First-principles data

Al4Ga4P3As5 (space group #6), -0.8% uniaxial strain along [010] / PBEsol / hole conductivity effective mass (directional harmonic mean): 0.231 mₑ / E(ε) − E(0): 0.524 meV/atom / uniaxial stress σ (positive in tension): -0.963 GPa